Computed values

Q: What does rev-vdW-DF2 give for the reaction HN(CH3)2* → N(CH3)2* + H* on Mo/Si-terminated tetragonal MoSi2(110)?
A: The d(N–H) at the transition state for the bond being cleaved is 1.59 angstrom, the magnitude of the TS imaginary frequency with the slab atoms held fixed is 1119 cm-1, the transition-state net Bader charge of the adsorbate is -0.42 e and the zero-point energy correction to the forward activation energy is -0.26 eV.

Task: estimate the rev-vdW-DF2 result for NH<sub>3</sub>* + O* → NH<sub>2</sub>* + OH* on Al/Cu-terminated θ-CuAl<sub>2</sub>(101) (remark: the surface itself rearranges).
Answer: d(N–H) at the transition state for the bond being cleaved 1.47 angstrom, TS H···O distance (bond formation) 1.13 angstrom, magnitude of the TS imaginary frequency with the slab atoms held fixed 287 cm-1, transition-state net Bader charge of the adsorbate -1.77 e and zero-point energy correction to the forward activation energy -0.11 eV